Calculated properties

* SiH2I2 on CH-precovered (6.4 nm⁻²) Si-terminated tetragonal WSi2(112), cell cross-section 1.24 nm^2: rev-vdW-DF2 (remark: the surface itself rearranges) net atoms-in-molecules (AIM) charge of the adsorbate 0.05 e, Δφ on adsorption -0.21 eV, upper end of the adsorbate's harmonic vibrational spectrum 2191 cm-1
* tetragonal SrTiO3 (space group I4/mcm), Al on Ti's site next to F on O's site, charge +1, spin 1/2, on the O site with 4 Sr and 2 Ti at a mean 2.49 Å, about C1 symmetry, nucleus: O with 1 Al at 1.87 Å, 1 Ti at 2.18 Å and 3 Sr at 2.72 to 2.82 Å, with the most spin, mean of 2 alike: HSE06 (remark: some of the distortion may be the host's own) integrated p spin density inside the atomic PAW sphere 0.391 electrons
* Ru-doped 2H-MoS2 (P63/mmc) with 4.17% of Mo sites substituted (7.7×10²⁰ cm⁻³), 3D bulk layered phase, charge-neutral ordered dopants, undoped r2SCAN+rVV10 cell, mm2 dopant site, no spin-orbit: LAK on r2SCAN+rVV10 geometries (remark: not checked against measurements; another form is close in energy, and other methods may prefer it; the valence band edge is ill-defined) mean E − E_VBM of the Ru d level in the CB 1.21 eV, onset of the Ru d band within the conduction band, measured from the valence band top 0.91 eV, energy above the valence band edge of the top of the Ru d level in the conduction band 1.39 eV, fractional occupancy f of the Ru d resonance in the conduction band 0.0 %, Ru character of the Ru d level in the conduction band 33 %
* Zn_5 on the α-cristobalite SiO2(101) surface, surface F concentration 4.9 nm⁻², lowest-energy structure found, unreacted with the surface: rev-vdW-DF2 (remark: the same calculation in r2SCAN+rVV10 missed its lab check; a larger cell may hold a lower, longer shape) −E_form per atom of the adsorbed cluster, relative to isolated adatoms (positive = stable) 0.12 eV, detachment energy of one atom to an isolated adatom 0.13 eV, per-atom energy with the bulk metal as zero 0.87 eV, Eb = (E_slab + n E_atom − E_cluster/slab)/n 0.24 eV, fragmentation energy into adsorbed clusters of 3 and 2 atoms 0.53 eV
* Ru(C2H5)Cp(CO)2_ads → Ru(C2H4)Cp(CO)2_ads + H_ads on Ru(10-15) precovered with 4.1 nm⁻² C2H5, cell cross-section 1.69 nm^2: rev-vdW-DF2 (remark: this method missed its lab check on clean surfaces' barriers; it binds differently on the clean surface) transition-state energy relative to that on the clean surface, both referenced to the gas phase 1.37 eV
* 3C-SiC (space group F-43m), Mn substituting for Si (MnSi), total magnetic moment 4 μB for q = -1 and 5 μB for q = -2: r2SCAN (remark: one charge would lose its carrier to a band) total mass-weighted distortion ΔQ (-1/-2) 0.71 amu^½ Å, largest atomic displacement between the -1 and -2 charge states 0.06 angstrom
* H-Si(100) surface (2×1, 1 H on each dimer atom), etch step (*Si)2(*SiH)Si(OH) + H2O2(g) → (*Si)(*SiH)Si(OH)2 + *Si(OH) (H2O2 breaking the Si-Si back bond), supercell cross-section 1.18 nm²: rev-vdW-DF2//r2SCAN+rVV10 (remark: not checked against measurements) pre-reaction adsorption energy (negative = favorable) -0.46 eV, E(product) − E(separated reactants) -4.07 eV
* amorphous Ta2O5 surface at a coverage of 4.7 OH per nm², C atom (in C3H7AlO; bonded to 3 H and C; 0.7 Å above the adsorbate-free surface's top heavy atom) of the adsorbed product of the step O-H* + O-AlMe(OiPr)* → (O)2Al(OiPr)* + CH4 (earlier: AlMe2(OiPr) monomer binds at O-H and loses Me as CH4), θ = 0.79 nm⁻²: PBEsol ΔSCF on r2SCAN+rVV10 geometries (remark: its lab check passed, but had no case like this; one small patch, and a learned potential made the glass; the surface is metastable, as it has a lower form; the product may have lower forms) EB(C 1s) (adsorbate-free surface E_vac = 0, calibrated to one experimental line) 289.22 eV
* Nb2O5 in non-crystalline form, reaction Nb-O + CH3OH → Nb-OCH3 + H-O of one molecule with one Nb-O bond, one scissile bond of 2.05 Å selected for a low-lying transition state, with 6 O around the target Nb and 2 Nb around the leaving O, whose other bond is at 135° to it: r2SCAN on r2SCAN+rVV10 geometries (remark: the same calculation in r2SCAN+rVV10 missed its lab check on reaction energies; a learned potential made the glass; the search is unsure in glasses with a metal; the attacked bond doesn't fully break) ΔEr with respect to the isolated gas molecule and the empty glass host (exothermic if < 0) 0.29 eV
* reaction Al(N(CH3)2)(CH3)* → Al(CH3)* + N(CH3)2* on Al-terminated D023-ZrAl3(110): optB88-vdW//rev-vdW-DF2 (remark: the same calculation in rev-vdW-DF2 missed its lab check) intrinsic activation energy of the surface step, from the adsorbed reactant 0.73 eV
* F_O defect in amorphous InGaZnO4 with a low mass density of 5.24 g cm⁻³, mean over 3 sites with 1 In + 2 Zn around the defect's anion: HSE06 (remark: a learned potential made the glass; not checked against measurements; a lower hop is often missed; one hop doesn't show how mobile it is) minimum migration barrier for a single F hop in the +1 charge state 1.25 eV
* gas-phase protolysis Pt(CH3)2(cod) + CH3SH → Pt(CH3S)(CH3)(cod) + CH4, cod: 1,5-cyclooctadiene: ωB97M-V//ωB97X-D3(BJ) Eckart tunneling coefficient of the highest-lying transition state at 100 °C 3.6, Eckart tunneling coefficient of the highest-lying transition state at 200 °C 2.1, Eckart tunneling coefficient of the highest-lying transition state at 300 °C 1.6, Eckart tunneling coefficient of the highest-lying transition state at 400 °C 1.4
* clean Co(0001), N atom (in C6H18N3Ti; bonded to 2 C and Ti, and to Co of the surface) of the adsorbed product of the step Ti(NMe2)4 → Ti(NMe2)3* + NMe2*, θ = 1.19 nm⁻²: r2SCAN+rVV10 (remark: the product may have lower forms) minimum N–C bond length 1.46 angstrom, maximum N–C bond length 1.47 angstrom, interatomic distance between bonded N and Ti atoms 2.03 angstrom, r(N_ads–Co_surf) 2.10 angstrom, z coordinate relative to the highest non-hydrogen atom of the slab without adsorbate 2.4 angstrom
* atomic Co incorporated interstitially in a-C:H ([H] = 36 at.%), averaged over the lowest-energy site in each cell: PBEsol on r2SCAN geometries (remark: not checked against measurements; the glass is a bond-switching model; an electronic state is unsure; this method may prefer other sites; charge or spin leaves the guest in some cells) acceptor ionization energy (-/0) 1.51 eV
* AlN, Fe substituting for Al (FeAl), charge -1, spin 2, about Cs symmetry, nucleus: Al with 4 N at 1.84 to 1.91 Å, 3.1 Å from the atom with the most spin, mean of 2 alike: PBEsol on HSE06 geometries (remark: not a gapped ground state in this method; the isotropic part lacks core polarization) ²⁷Al isotropic hyperfine coupling constant 3.74 MHz, ²⁷Al dipolar hyperfine coupling b (A∥ = a_iso + 2b) 0.64 MHz
* hexagonal wurtzite CdSe (P6₃mc) containing 4.9×10²⁰ Al per cm³ on Cd sites, 2.78% of them, periodic doping, neutral charge state, lattice vectors held at pristine r2SCAN+rVV10 values, SOC off: r2SCAN (remark: not checked against measurements) Fermi energy measured from the bottom of the conduction band for rigid filling of the undoped host bands with as many electrons 1.096 eV, Fermi-level density of states N(EF) for the same number of electrons in rigid host bands 1.1e+21 per eV per cm³
* reaction NiCp(NO)* → Ni(NO)* + (Cp)* on Si-terminated NiSi2(111) precovered with 7.8 H per nm², cell cross-section 1.15 nm^2: harmonic transition-state theory on optB88-vdW//rev-vdW-DF2 (remark: the same calculation in rev-vdW-DF2 missed its lab check on clean surfaces' barriers; the layer rearranges into a higher form than its reference, and a lower one may exist; the path may rise further; only an estimate, as no saddle converged; may be too fast, as any rise to the separated fragments isn't counted) log10(k1/s⁻¹), forward step, T = 200 °C -0.9, log10(k1/s⁻¹), forward step, T = 300 °C 1.6, log10(k1/s⁻¹), forward step, T = 400 °C 3.3, log10 γ (reaction probability per gas-phase collision with the surface, no blocking by the layer, 300 °C) -11.0
* clean GaAs (110), reaction Si2H6(g) → SiH3* + SiH3* (dissociative adsorption; SiH3 goes to the Ga atom and SiH3 to the As atom) at two bonded surface atoms (bare Ga and bare As), periodic surface cell, 1.35 nm²: r2SCAN+rVV10 (remark: not checked against measurements) adsorption energy prior to reaction, negative for binding -0.45 eV, energy of the product relative to the separated reactants -1.03 eV
* baddeleyite-type HfO2, W–Al complex (WHf–AlHf), charge -2, spin 3/2, about C1 symmetry, nucleus: Hf with 7 O at 2.03 to 2.27 Å, 3.12 Å from the atom with the most spin: HSE06 (remark: hardly checked against measurements for such a metal; the isotropic part lacks core polarization) smallest-magnitude principal value of the ¹⁷⁷Hf hyperfine tensor 6.35 MHz, hafnium-177 hyperfine interaction tensor eigenvalue with the middle absolute value 6.54 MHz, ¹⁷⁷Hf principal hyperfine coupling constant (largest in magnitude) 6.91 MHz
* Zn replacing Al near the interface of an amorphous Al2O3 layer on amorphous InGa3Zn2O8, z = 2.0 Å into a-Al2O3 (z = 0 at interface 2), bonding neighbors: 4 O: HSE06 (remark: one site in one model; this method missed its lab check) isotropic O-17 hyperfine coupling constant of the atom with the largest spin density, charge state 0 -55.8 MHz
* gas-phase reaction [ZnCl(OMe)]2 → 2 ZnCl(OMe): a collision-limit estimate on PBE0-D3(BJ) (remark: not checked against measurements) log10 k∞ (s⁻¹), upper bound, 200 °C -1.3, log10 k∞ (s⁻¹), upper bound, 300 °C 2.3
* the gas-phase dissociative electron attachment e⁻ + NbF4(NHtBu) → NbF3(NHtBu) + F⁻: B2GP-PLYP-D3(BJ)//ωB97X-D3(BJ) (remark: not checked against measurements) thermochemical threshold at 0 K 1.93 eV
* Rh (space group Fm-3m), 2D triangular Rh_6 cluster adsorbed on the (111) facet, no reconstruction, monatomic height, on regular lattice sites, (6×6) surface cell, bounded by B-type steps with triangular microfacets: PBEsol relaxation energy (unrelaxed minus relaxed) 0.53 eV, average bond length in the island 2.563 angstrom, mean height relative to the bare terrace 2.07 angstrom
* bixbyite In2O3, F–C complex (FO–CO), charge 0, spin 1/2, about C1 symmetry, nucleus: In with 5 O at 2.18 to 2.21 Å and 1 C at 2.33 Å, 2.33 Å from the atom with the most spin: DD-PBE0 on HSE06 geometries (remark: this charge is never the stable one; the isotropic part lacks core polarization) ¹¹⁵In isotropic hyperfine constant 372 MHz, ¹¹⁵In dipolar hyperfine coupling T (A∥ = A_iso + 2T) 38.0 MHz
* gaseous CoCp(CO)(NH3), name: ammine(carbonyl)(cyclopentadienyl)cobalt: binary-encounter-Bethe (BEB) theory on G0W0 levels//ωB97X-D3(BJ) (remark: not checked against measurements; a ground state's spin is unsure) electron collisional ionisation rate coefficient in a Maxwellian plasma with kT_e = 2 eV 1.5e-15 m³/s, electron collisional ionisation rate coefficient in a Maxwellian plasma with kT_e = 3 eV 7.7e-15 m³/s, electron collisional ionisation rate coefficient in a Maxwellian plasma with kT_e = 5 eV 3.7e-14 m³/s, electron collisional ionisation rate coefficient in a Maxwellian plasma with kT_e = 10 eV 1.7e-13 m³/s
* non-crystalline In–Ga–Zn oxide with [In]:[Ga]:[Zn] = 2:1:3, O atom (bonded to 1 In and 3 Zn; 3.55 Å from the defect) at an O vacancy (charge +2; the missing O was bonded to 1 In, 1 Ga and 2 Zn; nearest metals Zn at 2.1 Å, Zn at 2.3 Å, In at 2.4 Å, Ga at 2.4 Å and Zn at 3.3 Å): HSE06 on r2SCAN geometries (remark: such values missed their lab check; a learned potential made the glass) oxygen-17 quadrupolar coupling C_Q -3.24 MHz
* non-crystalline In–Ga–Zn oxide with [In]:[Ga]:[Zn] = 5:1:3, In atom (bonded to 5 O; 3.94 Å from the defect) at an O vacancy holding one H (charge -1; as H on metal; the missing O was bonded to 4 In; nearest metals In at 1.8 Å, In at 1.9 Å, In at 2.1 Å, In at 2.8 Å and Ga at 3.7 Å): HSE06 on r2SCAN geometries (remark: such values missed their lab check, which had only other elements; a learned potential made the glass; it may ionize in a larger cell; metals trap two of the electrons, and in HSE06 such forms are almost never as stable as charge +1) ¹¹⁵In NQCC (C_Q) -334 MHz
* a-GaZnO (Ga:Zn = 1:5), Zn atom (bonded to 4 O; 3.46 Å from the defect) at an O vacancy (charge 0; the missing O was bonded to 1 Ga and 3 Zn; nearest metals Zn at 1.4 Å, Zn at 1.8 Å, Zn at 1.9 Å, Ga at 3.0 Å and Zn at 3.4 Å): HSE06 on r2SCAN geometries (remark: such values missed their lab check; a learned potential made the glass; includes a lasting rearrangement of the glass) ⁶⁷Zn quadrupole coupling constant (C_Q) 21.1 MHz
* Cl diffusion along the coincidence interface of Ir(111) with two sheets of graphene, matched at 13:16 surface cells, rotated by 13.9°, graphene strained by -0.5% and -0.5%: rev-vdW-DF2 (remark: the same calculation in r2SCAN missed its lab check; an idealized interface) energy of Cl in the substitutional position above its ground-state configuration there 0.51 eV, energy of the Cl–vacancy complex on Ir sites above the most stable Cl configuration there 1.19 eV, E(Cl interstitial or interstitialcy) − E(most stable Cl state there) 0.00 eV
* aqueous conversion of [Cr(C2H4NO2)2(H2O)2]⁺ (octahedral, quartet, ligand bound by 2 amine N and 2 carboxyl O) to [Cr(C2H4NO2)(C2H5NO2)(OH)(H2O)2]⁺ (octahedral, quartet, ligand bound by 1 amine N and 2 carboxyl O, protonated at amine N), balanced by liquid water; ligand, in any protonation state: glycinate: LC-ωPBE-D3(BJ)/SMD//B3LYP-D4 with no outer waters (remark: not checked against measurements) standard-state Gibbs free energy change (25 °C) 33.4 kJ mol⁻¹
* SiH4 adsorbed on the Si-terminated NbSi2(10-12) surface pre-covered by 9.1 Cl nm⁻², cell cross-section 1.53 nm^2: rev-vdW-DF2 (remark: this method missed its lab check on clean surfaces; the surface itself rearranges; an adsorbed state may be short-lived; the layer has a lower arrangement that the search missed; the search may have missed a lower arrangement of the layer; may include a further rebuilding of the surface) adsorption energy E_ads (negative = bound) -0.26 eV
* nickel interstitial in amorphous GeS2, total charge 0, sample mean over the set of cells: HSE06 on r2SCAN geometries (remark: not checked against measurements; a learned potential made the glass; an electronic state is unsure; the guest binds to a flaw of the glass in some cells; charge or spin leaves the guest in some cells) diffusion barrier for 10 Å of travel starting at the global-minimum site 1.62 eV